According to r2SCAN+rVV10, the etch step (*Si)SiF3 → *SiF + SiF2(g) (SiF2 leaving; once the site has reacted with 2 F2) on Si(110), with one F on each top Si atom (1.25 nm² cell) (remark: this method missed its lab check on barriers) has a forward barrier height ΔE‡ of 1.57 eV.